Formula  Space group  Theory  Remark  Alloy formation enthalpy from the C2/m parent compounds Sc6As2S and La6As2S [meV per atom]
Sc3La3As2S  Cm  DFT-r2SCAN  doubtful: the cell and its end members may not have kept one structure  25.50